Simulation summary

formula & system & functional & remark & nuclear quadrupole interaction constant C_Q(¹¹⁵In) [MHz] \\
\hline
low-density amorphous InGaZnO$_{4}$ (4.75 g/cm³) & In atom (bonded to 5 O at 2.02 to 2.22 Å), defect-free, quenched sample 7 & HSE06 on r²SCAN geometries & such values missed their lab check, which had only other elements; a learned potential made the glass & -225 \\